r2SCAN+rVV10 predicts that the Sr-Pt-Bi compound SrPt2Bi2 (P2_1/m) (remark: with spin-orbit coupling) has a formation energy ΔE_cp relative to the most competing phases of 50 meV/atom. r2SCAN gives the Ag-Cd-Sn compound Ag4Cd3Sn (Pmma) (remark: with spin-orbit coupling) a formation energy ΔE_cp relative to the most competing phases of 51 meV/atom.